Calculated properties

formula & case & method & ionization potential [eV] \\
\hline
Bi2Te2Se & two-dimensional crystal, bilayer, 0° twist, Te atop Te & HSE06 & 5.5 \\
InTe & two-dimensional crystal, double layer, interlayer rotation 180°, Te–Te eclipsed across the interface & PBE+D3(BJ) & 5.2 \\